DFT results

Crystal; Space group; Functional; Distance to the next valence band of its spin [eV]
SrMn2Sb2; #164; r2SCAN+rVV10; 0.00
Fe(H2PO4)3; R-3c; r2SCAN+U; 0.00